Computed values

With r2SCAN+rVV10, we obtain for an isolated (0001)-oriented La2O3 film with 4 cation layers, taken from the hexagonal P-3m1 structure (indexed with a = 3.9 Å, b = 3.9 Å, c = 6.1 Å, (2×2) slab, each surface with 1 adsorbed H2O per 53 Å²) (remark: not checked against measurements; it may have no barrier to the lower form; only metastable) a relative energy with respect to bulk hexagonal P-3m1 and gas-phase H2O at 0 K of 283.0 meV per cation and an energy relative to the most stable structure found for this film of 7 meV per cation.